Computed values

Crystal & Space group & Theory & Bulk modulus [GPa] \\
\hline
C14H13AgF6N5P & P-1 & r²SCAN+rVV10 & 17 \\
VCrC₂ & R-3m & r2SCAN & 283 \\
Ga2TeSe2 & Cc & r²SCAN+rVV10 & 34 \\
V2WIr3 & P4/mmm & r2SCAN & 315 \\
Y4CoPt3 & Pmm2 & r2SCAN & 94 \\
Ti₂PTe & R3m & r2SCAN & 108 \\
Hg₅Te₄S & R3m & r²SCAN+rVV10 & 45 \\
CaTi₅O₁₁ & Pnma & r2SCAN & 178 \\